Formula; Case; Functional; Remark; Thermochemical reaction threshold ΔE(0 K) [eV]
gas-phase dissociative ionization e⁻ + nBuNH2 → CH3CH2CH2CHNH2 + H⁺ + 2 e⁻; parent molecule: butylamine; B2GP-PLYP-D3(BJ)//ωB97X-D3(BJ); this method's mean absolute error is over its lab check's limit; 17.37
gas-phase dissociative ionization e⁻ + MoMeCl4 → MoMeCl3 + Cl⁺ + 2 e⁻; -; B2GP-PLYP-D3(BJ)//ωB97X-D3(BJ); not checked against measurements; 15.12